Simulation summary

Task: estimate the LDA result for a neutral Cr vacancy in a sheet of CrOCl (24-atom cell) (remark: doubtful).
Answer: work function φ 6.41 eV

Q: What does LDA give for a (110) film of WMo2 (about 9 Å thick)?
A: The work function φ is 4.96 eV.

Task: estimate the HSE06 result for a 2D slab of NbMoO$_4$ (remark: doubtful: this k-mesh is coarse for a metal).
Answer: work function φ 7.75 eV

Task: estimate the PBE result for the (10-10) surface of TiTaN2 (P-3m1) (7.6 Å film).
Answer: work function φ 4.06 eV

Task: estimate the rev-vdW-DF2 result for a 2D slab of 3R-NbS$_2$ (1 layer thick).
Answer: work function φ 6.25 eV

Q: What does LDA give for a 2D slab of GeSb$_2$Se$_4$ (R3m) (layer count 2) (remark: doubtful)?
A: The work function φ is 4.67 eV.

Task: estimate the PBE+D3(BJ) result for a 2D slab of Hg$_2$AsI (R3m) (1 layer thick) (remark: doubtful).
Answer: work function φ 3.89 eV

Q: What does r2SCAN give for the (110) surface of alpha-WB (I41/amd) (5.5 Å film)?
A: The work function φ is 4.71 eV.

Task: estimate the PBE result for the (10$\bar{1}$0) surface of ordered In$_{0.5}$Ga$_{0.5}$N (R$\bar{3}$m) (4.6 Å thin film).
Answer: work function φ 4.92 eV

Task: estimate the vdW-DF result for the (100) surface of TaWN$_2$ (Imm2) (4.4 Å thin film).
Answer: work function φ 3.89 eV

Task: estimate the r2SCAN result for the (100) surface of ordered W$_{0.5}$Mo$_{0.5}$N (Imm2) (7.2 Å thin film).
Answer: work function φ 4.48 eV

Q: What does PBEsol give for the (010) surface of orthorhombic W$_2$C (6.0 Å thin film)?
A: The work function φ is 4.47 eV.
In the lab, W2C (phase not stated) shows a work function of 3.85 eV (polycrystal, carburised W wire, phase presumed W2C, Richardson constant A = 0.35 A/cm2/K2, thermionic emission).

Task: estimate the r2SCAN result for the (010) surface of TiPtSiGe (Pmc2$_1$) (19.6 Å thin film).
Answer: work function φ 4.83 eV

Q: What does r2SCAN give for a (11$\bar{2}$0)-oriented film of CoNiSi$_4$ (t$_{film}$ ≈ 9 Å, surface ∥ parent {110}_cubic, outermost Co → Ru)?
A: The work function φ is 4.97 eV.

Q: What does PBEsol give for the (100) surface of LiFeP (P4/nmm) (9.2 Å thin film) (remark: doubtful)?
A: The work function φ is 4.31 eV.

Task: estimate the revPBE result for the (110) surface of NiCuSi (F$\bar{4}$3m) (3.8 Å thin film).
Answer: work function φ 4.15 eV